Computed values

Q: What does Meep, on r²SCAN+rVV10 with the gap of HSE06 give for chalcopyrite AgAlSe2 (I-42d) (gap: HSE06, wavelength: 193, period: 100, width: 30, height: 250)?
A: The wire-grid extinction ratio at 193 nm is 53.5 dB and the wire-grid transmittance at 193 nm is 11 %.

Task: estimate the Meep, on r²SCAN+rVV10 result for Y3BeGe2 (Pnma) (gap: HSE06, wavelength: 193, period: 100, width: 30, height: 150).
Answer: wire-grid extinction ratio at 193 nm 20.2 dB and wire-grid transmittance at 193 nm 31 %

Task: estimate the Meep, on r²SCAN with the gap of HSE06 result for CuAsO4 (C2/c).
Answer: wire-grid extinction ratio at 193 nm 3.1 dB and wire-grid transmittance at 193 nm 54 %

Q: What does Meep, on r²SCAN+rVV10 give for GaSb2Te4 (R-3m)?
A: The wire-grid extinction ratio at 193 nm is 12.7 dB and the wire-grid transmittance at 193 nm is 24 %.

Task: estimate the Meep, on r²SCAN result for HfCrSi (Pnma) (gap: HSE06, wavelength: 193, period: 100, width: 30, height: 150).
Answer: wire-grid extinction ratio at 193 nm 26.2 dB and wire-grid transmittance at 193 nm 28 %

Q: What does Meep, on r²SCAN with the gap of HSE06 give for Rb3GdBr6 (C2)?
A: The wire-grid extinction ratio at 193 nm is 0.1 dB and the wire-grid transmittance at 193 nm is 95 %.

Q: What does Meep, on r²SCAN with the gap of HSE06 give for Al6Ge5 (R-3c)?
A: The wire-grid extinction ratio at 193 nm is 10.5 dB and the wire-grid transmittance at 193 nm is 30 %.

Task: estimate the Meep, on r²SCAN result for GdCoRu (Imma).
Answer: wire-grid extinction ratio at 193 nm 14.7 dB and wire-grid transmittance at 193 nm 28 %

Q: What does Meep, on r²SCAN give for Fe2Co2Al7 (C2/m)?
A: The wire-grid extinction ratio at 193 nm is 18.6 dB and the wire-grid transmittance at 193 nm is 36 %.

Q: What does Meep, on r²SCAN with the gap of HSE06 give for La2Si3O9 (P63/m)?
A: The wire-grid extinction ratio at 193 nm is 0.6 dB and the wire-grid transmittance at 193 nm is 92 %.

Q: What does Meep, on r²SCAN give for Sc3MgAg4 (P4/mmm) (gap: HSE06, wavelength: 193, period: 100, width: 30, height: 150)?
A: The wire-grid extinction ratio at 193 nm is 18.2 dB and the wire-grid transmittance at 193 nm is 29 %.

Q: What does Meep, on r²SCAN give for YRh3As2 (Pmmn) (gap: HSE06, wavelength: 193, period: 100, width: 30, height: 150)?
A: The wire-grid extinction ratio at 193 nm is 23.9 dB and the wire-grid transmittance at 193 nm is 28 %.